Simulation summary

harmonic phonons (r²SCAN+U, with PBEsol+U's Born charges) predicts that LiNi₂MnO₄ (Cmmm) has a softest zone-centre optic mode frequency (r²SCAN+U, negative when imaginary) of 160 cm⁻¹, a r2SCAN+U maximum zone-center phonon frequency without the nonanalytic correction of 580 cm⁻¹, a lowest phonon frequency at cell-doubling wave vectors (r2SCAN+U, negative if imaginary) of 100 cm⁻¹, a largest imaginary phonon frequency (r2SCAN+U, reported as negative, 0 if none) of 0 cm⁻¹, a highest r2SCAN+U phonon frequency of 638 cm⁻¹ and a ⟨ωph⟩ (r2SCAN+U) of 341 cm⁻¹.
harmonic phonons (r²SCAN+U, with PBE+U's Born charges) predicts that Rb₂LiFeF₆ (Fm-3m) has a softest zone-centre optic mode frequency (r²SCAN+U, negative when imaginary) of 108 cm⁻¹, a r2SCAN+U maximum zone-center phonon frequency without the nonanalytic correction of 501 cm⁻¹, a lowest phonon frequency at cell-doubling wave vectors (r2SCAN+U, negative if imaginary) of 62 cm⁻¹, a largest imaginary phonon frequency (r2SCAN+U, reported as negative, 0 if none) of 0 cm⁻¹, a highest r2SCAN+U phonon frequency of 514 cm⁻¹ and a ⟨ωph⟩ (r2SCAN+U) of 230 cm⁻¹.
harmonic phonons (r²SCAN+U, with PBEsol+U's Born charges) gives Ni4CoO5 (I4/m) a softest zone-centre optic mode frequency (r²SCAN+U, negative when imaginary) of 197 cm⁻¹, a r2SCAN+U maximum zone-center phonon frequency without the nonanalytic correction of 490 cm⁻¹, a lowest phonon frequency at cell-doubling wave vectors (r2SCAN+U, negative if imaginary) of 124 cm⁻¹, a largest imaginary phonon frequency (r2SCAN+U, reported as negative, 0 if none) of 0 cm⁻¹, a highest r2SCAN+U phonon frequency of 570 cm⁻¹ and a ⟨ωph⟩ (r2SCAN+U) of 319 cm⁻¹.
harmonic phonons (r²SCAN+U, with PBEsol+U's Born charges) gives Li3NiMnO5 (C2/m) a softest zone-centre optic mode frequency (r²SCAN+U, negative when imaginary) of 128 cm⁻¹, a r2SCAN+U maximum zone-center phonon frequency without the nonanalytic correction of 660 cm⁻¹, a lowest phonon frequency at cell-doubling wave vectors (r2SCAN+U, negative if imaginary) of 90 cm⁻¹, a largest imaginary phonon frequency (r2SCAN+U, reported as negative, 0 if none) of 0 cm⁻¹, a highest r2SCAN+U phonon frequency of 708 cm⁻¹ and a ⟨ωph⟩ (r2SCAN+U) of 401 cm⁻¹.